Simulation summary

A Ga atom (bonded to 4 O; 2.98 Å from the defect) at interstitial H (charge -1; as a hydroxyl; nearest metals Zn at 2.3 Å, Zn at 2.6 Å, Zn at 2.6 Å, In at 2.7 Å and Ga at 3.0 Å) in amorphous In-Ga-Zn oxide (In:Ga:Zn = 5:1:3) was studied in r2SCAN (remark: not checked against measurements; a learned potential made the glass; it may ionize in a larger cell; metals trap two of the electrons, and in HSE06 such forms are almost never as stable as charge +1; without the cell's charged background, about 0.2 eV higher per unit of positive charge; with the core hole its sign may differ), where its initial-state Ga 1s core-level binding energy shift relative to the Ga average in the defect-free film equals 0.28 eV and its initial-state contribution to the Ga 1s binding energy shift, referenced to the same atom with no defect present equals 0.08 eV. A Ga atom (bonded to 4 O; 2.77 Å from the defect) at interstitial H (charge +1; as a hydroxyl; nearest metals Ga at 2.5 Å, Zn at 2.6 Å, Zn at 2.6 Å, Zn at 2.7 Å and Zn at 2.7 Å) in amorphous In-Ga-Zn oxide (In:Ga:Zn = 1:3:2) was studied in r2SCAN (remark: not checked against measurements; a learned potential made the glass; without the cell's charged background, about 0.2 eV higher per unit of positive charge; with the core hole its sign may differ), where its initial-state Ga 1s core-level binding energy shift relative to the Ga average in the defect-free film equals -0.15 eV and its initial-state contribution to the Ga 1s binding energy shift, referenced to the same atom with no defect present equals 0.20 eV. A Ga atom (with a share of the trapped electrons; neighbours O at 1.98, 1.99 and 2.20 Å; nearest metal Ga at 2.96 Å; 1.98 Å from the defect) at interstitial H (charge -1; as a hydroxyl; nearest metals Ga at 2.0 Å, Ga at 2.5 Å, Ga at 2.5 Å, Ga at 3.1 Å and Ga at 3.7 Å) in Ga$_2$O$_3$ in the amorphous phase was studied in r2SCAN (remark: not checked against measurements; a learned potential made the glass; metals trap two of the electrons, and in HSE06 such forms are almost never as stable as charge +1; without the cell's charged background, about 0.2 eV higher per unit of positive charge; with the core hole its sign may differ), where its initial-state Ga 1s core-level binding energy shift relative to the Ga average in the defect-free film equals -0.88 eV and its initial-state contribution to the Ga 1s binding energy shift, referenced to the same atom with no defect present equals -1.07 eV. A Ga atom (bonded to 4 O; 2.54 Å from the defect) at interstitial H (charge -1; as a hydroxyl; nearest metals Ga at 2.5 Å, Zn at 2.6 Å, Zn at 2.7 Å, In at 2.7 Å and Zn at 2.8 Å) in InGaZnO$_4$ (amorphous, quench rate = 270 K/ps) was studied in r2SCAN (remark: not checked against measurements; a learned potential made the glass; it may ionize in a larger cell; metals trap two of the electrons, and in HSE06 such forms are almost never as stable as charge +1; includes a lasting rearrangement of the glass; without the cell's charged background, about 0.2 eV higher per unit of positive charge; with the core hole its sign may differ), where its initial-state Ga 1s core-level binding energy shift relative to the Ga average in the defect-free film equals -0.16 eV and its initial-state contribution to the Ga 1s binding energy shift, referenced to the same atom with no defect present equals 0.34 eV. A Ga atom (bonded to 5 O; 3.93 Å from the defect) at an O vacancy holding two H (charge 0; as two H on metals; the missing O was bonded to 3 Ga; nearest metals Ga at 1.6 Å, Ga at 2.0 Å, Ga at 2.1 Å, Ga at 3.5 Å and Ga at 3.5 Å) in amorphous Ga-Zn oxide (Ga:Zn = 5:1) was studied in r2SCAN (remark: not checked against measurements; a learned potential made the glass; with the core hole its sign may differ), where its initial-state Ga 1s core-level binding energy shift relative to the Ga average in the defect-free film equals 0.03 eV and its initial-state contribution to the Ga 1s binding energy shift, referenced to the same atom with no defect present equals -0.15 eV. Within r2SCAN, a Ga atom (bonded to 4 O; 3.18 Å from the defect) at an O vacancy (charge 0; the missing O was bonded to 1 In and 2 Ga; nearest metals In at 1.1 Å, Ga at 1.5 Å, Ga at 3.2 Å, Ga at 3.3 Å and Ga at 3.4 Å) in amorphous In-Ga-Zn oxide (In:Ga:Zn = 1:4:1) (remark: not checked against measurements; a learned potential made the glass; includes a lasting rearrangement of the glass; with the core hole its sign may differ) is found to have an initial-state Ga 1s core-level binding energy shift relative to the Ga average in the defect-free film of 0.09 eV and an initial-state contribution to the Ga 1s binding energy shift, referenced to the same atom with no defect present of 0.09 eV. Within r2SCAN, a Ga atom (bonded to 4 O; 3.05 Å from the defect) at interstitial H (charge -1; as H on metal; nearest metals Ga at 1.7 Å, Ga at 2.2 Å, In at 2.3 Å, In at 2.9 Å and Ga at 3.1 Å) in amorphous indium gallium oxide with an atomic In:Ga ratio of 1:1 (remark: not checked against measurements; a learned potential made the glass; usually not the lowest form at this charge; includes a lasting rearrangement of the glass; without the cell's charged background, about 0.2 eV higher per unit of positive charge; with the core hole its sign may differ) is found to have an initial-state Ga 1s core-level binding energy shift relative to the Ga average in the defect-free film of -0.12 eV and an initial-state contribution to the Ga 1s binding energy shift, referenced to the same atom with no defect present of -0.01 eV. A Ga atom (bonded to 4 O; 2.48 Å from the defect) at interstitial H (charge +1; as a hydroxyl; nearest metals Ga at 2.5 Å, Zn at 2.6 Å, In at 2.7 Å, Zn at 2.8 Å and In at 3.0 Å) in amorphous indium gallium zinc oxide with an atomic ratio of In:Ga:Zn = 2:1:1 was studied in r2SCAN (remark: not checked against measurements; a learned potential made the glass; includes a lasting rearrangement of the glass; without the cell's charged background, about 0.2 eV higher per unit of positive charge; with the core hole its sign may differ), where its initial-state Ga 1s core-level binding energy shift relative to the Ga average in the defect-free film equals 0.16 eV and its initial-state contribution to the Ga 1s binding energy shift, referenced to the same atom with no defect present equals 0.39 eV. Within r2SCAN, a Ga atom (bonded to 4 O; 2.82 Å from the defect) at interstitial H (charge -1; as a hydroxyl; nearest metals Zn at 2.4 Å, Zn at 2.4 Å, Ga at 2.5 Å, Zn at 2.6 Å and Ga at 2.8 Å) in amorphous indium gallium zinc oxide with an atomic ratio of In:Ga:Zn = 4:2:3 (remark: not checked against measurements; a learned potential made the glass; it may ionize in a larger cell; metals trap two of the electrons, and in HSE06 such forms are almost never as stable as charge +1; without the cell's charged background, about 0.2 eV higher per unit of positive charge; with the core hole its sign may differ) is found to have an initial-state Ga 1s core-level binding energy shift relative to the Ga average in the defect-free film of -0.02 eV and an initial-state contribution to the Ga 1s binding energy shift, referenced to the same atom with no defect present of -0.05 eV. A Ga atom (bonded to 4 O; 2.70 Å from the defect) at interstitial H (charge -1; as H on metal; nearest metals Ga at 1.6 Å, Zn at 1.9 Å, Zn at 2.6 Å, Ga at 2.7 Å and Ga at 3.1 Å) in amorphous indium gallium zinc oxide with an atomic ratio of In:Ga:Zn = 1:3:6 was studied in r2SCAN (remark: not checked against measurements; a learned potential made the glass; usually not the lowest form at this charge; without the cell's charged background, about 0.2 eV higher per unit of positive charge; with the core hole its sign may differ), where its initial-state Ga 1s core-level binding energy shift relative to the Ga average in the defect-free film equals -0.37 eV and its initial-state contribution to the Ga 1s binding energy shift, referenced to the same atom with no defect present equals -0.33 eV. Within r2SCAN, a Ga atom (bonded to 4 O; 3.36 Å from the defect) at interstitial H (charge -1; as H on metal; nearest metals Zn at 1.7 Å, Ga at 1.7 Å, Ga at 3.1 Å, Ga at 3.4 Å and Zn at 3.5 Å) in amorphous indium gallium zinc oxide with an atomic ratio of In:Ga:Zn = 2:2:1 (remark: not checked against measurements; a learned potential made the glass; usually not the lowest form at this charge; without the cell's charged background, about 0.2 eV higher per unit of positive charge; with the core hole its sign may differ) is found to have an initial-state Ga 1s core-level binding energy shift relative to the Ga average in the defect-free film of 0.06 eV and an initial-state contribution to the Ga 1s binding energy shift, referenced to the same atom with no defect present of 0.14 eV. A Ga atom (bonded to 6 O; 3.25 Å from the defect) at interstitial H (charge -1; as H on metal; nearest metals In at 1.7 Å, In at 2.1 Å, In at 3.1 Å, Ga at 3.2 Å and Ga at 3.4 Å) in amorphous indium gallium zinc oxide with an atomic ratio of In:Ga:Zn = 4:1:1 was studied in r2SCAN (remark: not checked against measurements; a learned potential made the glass; usually not the lowest form at this charge; without the cell's charged background, about 0.2 eV higher per unit of positive charge; with the core hole its sign may differ), where its initial-state Ga 1s core-level binding energy shift relative to the Ga average in the defect-free film equals -0.07 eV and its initial-state contribution to the Ga 1s binding energy shift, referenced to the same atom with no defect present equals -0.17 eV. A Ga atom (neighbours O at 1.87, 1.87, 1.98 and 2.12 Å; H at 1.73 Å; nearest metal Zn at 3.02 Å; 1.63 Å from the defect) at an O vacancy holding two H (charge +2; as one H on metal and a hydroxyl; the missing O was bonded to 3 Ga; nearest metals Ga at 1.6 Å, Ga at 2.0 Å, Ga at 2.3 Å, Zn at 3.1 Å and Ga at 3.2 Å) in amorphous gallium zinc oxide with an atomic Ga:Zn ratio of 2:1 was studied in r2SCAN (remark: not checked against measurements; a learned potential made the glass; without the cell's charged background, about 0.2 eV higher per unit of positive charge; with the core hole its sign may differ), where its initial-state Ga 1s core-level binding energy shift relative to the Ga average in the defect-free film equals 0.97 eV and its initial-state contribution to the Ga 1s binding energy shift, referenced to the same atom with no defect present equals 1.17 eV. A Ga atom (bonded to 4 O; 3.81 Å from the defect) at interstitial H (charge +1; as a hydroxyl; nearest metals Zn at 2.3 Å, Zn at 2.4 Å, Zn at 2.4 Å, Zn at 2.6 Å and Zn at 2.7 Å) in amorphous In-Ga-Zn oxide (In:Ga:Zn = 1:1:4) was studied in r2SCAN (remark: not checked against measurements; a learned potential made the glass; includes a lasting rearrangement of the glass; without the cell's charged background, about 0.2 eV higher per unit of positive charge; with the core hole its sign may differ), where its initial-state Ga 1s core-level binding energy shift relative to the Ga average in the defect-free film equals 0.13 eV and its initial-state contribution to the Ga 1s binding energy shift, referenced to the same atom with no defect present equals -0.02 eV. Within r2SCAN, a Ga atom (neighbours O at 1.84, 1.86, 1.89 and 1.95 Å; nearest metal Zn at 2.83 Å) in amorphous In-Ga-Zn oxide (In:Ga:Zn = 2:3:1) (defect-free, quenched sample 2) (remark: not checked against measurements; a learned potential made the glass) is found to have an initial-state Ga 1s core-level binding energy shift relative to the Ga average in the defect-free film of 0.46 eV. A Ga atom (bonded to 4 O; 2.96 Å from the defect) at interstitial H (charge +1; as a hydroxyl; nearest metals Zn at 2.4 Å, Ga at 2.5 Å, In at 2.6 Å, In at 2.9 Å and Ga at 3.0 Å) in amorphous In-Ga-Zn oxide (In:Ga:Zn = 3:2:1) was studied in r2SCAN (remark: not checked against measurements; a learned potential made the glass; without the cell's charged background, about 0.2 eV higher per unit of positive charge; with the core hole its sign may differ), where its initial-state Ga 1s core-level binding energy shift relative to the Ga average in the defect-free film equals 0.20 eV and its initial-state contribution to the Ga 1s binding energy shift, referenced to the same atom with no defect present equals 0.06 eV. A Ga atom (bonded to 5 O; 2.77 Å from the defect) at interstitial H (charge -1; as a hydroxyl; nearest metals Zn at 2.4 Å, Ga at 2.5 Å, Ga at 2.6 Å, In at 2.8 Å and Ga at 2.8 Å) in amorphous In-Ga-Zn oxide (In:Ga:Zn = 2:1:2) was studied in r2SCAN (remark: not checked against measurements; a learned potential made the glass; the structure isn't a minimum in HSE06; it may ionize in a larger cell; metals trap two of the electrons, and in HSE06 such forms are almost never as stable as charge +1; includes a lasting rearrangement of the glass; without the cell's charged background, about 0.2 eV higher per unit of positive charge; with the core hole its sign may differ), where its initial-state Ga 1s core-level binding energy shift relative to the Ga average in the defect-free film equals -0.21 eV and its initial-state contribution to the Ga 1s binding energy shift, referenced to the same atom with no defect present equals 0.13 eV. A Ga atom (bonded to 4 O; 3.40 Å from the defect) at an O vacancy holding one H (charge -1; as H on metal; the missing O was bonded to 1 Ga and 3 Zn; nearest metals Ga at 1.5 Å, Zn at 1.7 Å, Zn at 1.8 Å, Zn at 2.0 Å and Ga at 3.3 Å) in amorphous gallium zinc oxide with an atomic Ga:Zn ratio of 1:1 was studied in r2SCAN (remark: not checked against measurements; a learned potential made the glass; metals trap two of the electrons, and in HSE06 such forms are almost never as stable as charge +1; without the cell's charged background, about 0.2 eV higher per unit of positive charge; with the core hole its sign may differ), where its initial-state Ga 1s core-level binding energy shift relative to the Ga average in the defect-free film equals -0.23 eV and its initial-state contribution to the Ga 1s binding energy shift, referenced to the same atom with no defect present equals 0.02 eV. Within r2SCAN, a Ga atom (bonded to 4 O; 2.88 Å from the defect) at interstitial H (charge +1; as a hydroxyl; nearest metals Zn at 2.3 Å, Ga at 2.4 Å, Zn at 2.7 Å, In at 2.8 Å and Ga at 2.9 Å) in amorphous In-Ga-Zn oxide (In:Ga:Zn = 3:1:2) (remark: not checked against measurements; a learned potential made the glass; without the cell's charged background, about 0.2 eV higher per unit of positive charge; with the core hole its sign may differ) is found to have an initial-state Ga 1s core-level binding energy shift relative to the Ga average in the defect-free film of 0.22 eV and an initial-state contribution to the Ga 1s binding energy shift, referenced to the same atom with no defect present of 0.09 eV. A Ga atom (bonded to 4 O; to 5 O without the defect; 3.77 Å from the defect) at interstitial H (charge -1; as H on metal; nearest metals Zn at 1.6 Å, Zn at 1.6 Å, Zn at 2.6 Å, Zn at 2.8 Å and Zn at 3.5 Å) in amorphous Ga-Zn oxide (Ga:Zn = 1:2) was studied in r2SCAN (remark: not checked against measurements; a learned potential made the glass; usually not the lowest form at this charge; includes a lasting rearrangement of the glass; without the cell's charged background, about 0.2 eV higher per unit of positive charge; with the core hole its sign may differ), where its initial-state Ga 1s core-level binding energy shift relative to the Ga average in the defect-free film equals 0.11 eV and its initial-state contribution to the Ga 1s binding energy shift, referenced to the same atom with no defect present equals -0.03 eV.